Pb3S2Se(010) [P21/m] (4.2 Å film) was studied in HSE06 (remark: doubtful: it includes the strain energy of another functional's geometry), where its surface formation energy equals 0.17 J/m^2.
Mo2As2P [Cm] was studied in PBEsol, where its formation energy equals -0.40 eV atom⁻¹.
Ge3Si2C3 [Fmm2] was studied in r2SCAN, where its theoretical widest gap in the density of states around E_F equals 0.503 eV and its theoretical HOMO-LUMO energy gap ΔE_HL equals 0.503 eV.
Within HSE06, Al5Rh6Mn(010) [Cmmm] (6.3 Å film) is found to have an E_vac − E_F of 4.72 eV.